crystal; space group; system; theory; remark; highest Γ-point phonon frequency [cm-1]
Cr₂Rh; Fd3̄m; -; SevenNet-l3i5 (machine-learned potential); without LO-TO splitting; 424
Ca₂CdBi₂; Cmc2₁; at the lattice parameters of Sr₂CdBi₂; PET-OMat-S (machine-learned potential); without LO-TO splitting; 164
Ga₄NAs₂Sb; I4̄2m; at p = 1 GPa; HSE; without LO-TO splitting; 546
BaOCl; C2/m; -; rev-vdW-DF2; without LO-TO splitting; 796
In₄AlN₅; R3m; -; PET-OMAD-S (machine-learned potential); without LO-TO splitting; 737
ZrHfMo; I4mm; -; GGA-PBEsol; without LO-TO splitting; 187
Mo₃S₃Se₂Te; P3m1; under uniaxial strain of -0.8% in the [11̄00] direction; GFN1-xTB (tight binding); "doubtful: it relaxed to a cell whose proportions differ from the given one's by over 8%; without LO-TO splitting"; 383
Ba2AuSb; P4/mmm; -; PET-OMat-S (machine-learned potential); without LO-TO splitting; 102